Simulation summary

Task: estimate the r2SCAN meta-GGA result for Os<sub>2</sub>B (P6<sub>3</sub>/mmc, no. 194).
Answer: shear modulus 214 GPa and Young's modulus 542 GPa

Task: estimate the r²SCAN+rVV10 result for HfZrCl8 (I-4m2).
Answer: formation energy -2.1 eV/atom

Task: estimate the r²SCAN+rVV10 result for α-selenious anhydride.
Answer: share of the positive part of the expansion at 300 K that modes with a negative Grüneisen parameter cancel, by r2SCAN 0.00 %

Task: estimate the GGA-PBEsol result for Co<sub>3</sub>Mn (P4/mmm, no. 123).
Answer: phonon-limited resistivity at 300 K along the best direction 15.07 μΩ cm, mean spin polarisation of a current that phonons alone scatter 85 %, size of the mean spin polarisation of a current that phonons alone scatter 85 % and largest spin polarisation along any direction of a current that phonons alone scatter 92 %

Q: What does MPB, on r²SCAN with the gap of HSE06 give for LiGeB6 (Cmce)?
A: The shortest wavelength at which a waveguide's dispersion is anomalous is 618 nm.

Q: What does Boltzmann equation in PET-MAD, on a structure that the potential relaxed and DFT didn't give for LiCa3AlO2N2 (R3m) (temperature: 300, grain: 20)?
A: The share of the lattice thermal conductivity that is tunnelling between modes at 300 K by the Boltzmann equation in a learned potential is 2.85 %, the share of the heat-carrying phonons' scattering that is by four-phonon collisions at 300 K by the Boltzmann equation in a learned potential is 5.8 %, the free path beyond which half of the heat is carried at 300 K by the Boltzmann equation in a learned potential is 21.9 nm, the lattice thermal conductivity along a at 300 K by the Boltzmann equation in a learned potential is 13.01 W/(m K), the lattice thermal conductivity along b at 300 K by the Boltzmann equation in a learned potential is 13.01 W/(m K) and the lattice thermal conductivity along c at 300 K by the Boltzmann equation in a learned potential is 9.62 W/(m K).

Task: estimate the r²SCAN, without spin-orbit coupling, over all directions result for AlZn<sub>2</sub>PN<sub>4</sub> (Pmn2<sub>1</sub>, no. 31).
Answer: electron effective mass 0.35 m_e

Q: What does r2SCAN meta-GGA give for a (0 1 1) slab of Zn<sub>2</sub>AgTlAs<sub>2</sub>Se<sub>6</sub> (I222, no. 23)?
A: The surface energy is 0.3 J/m2.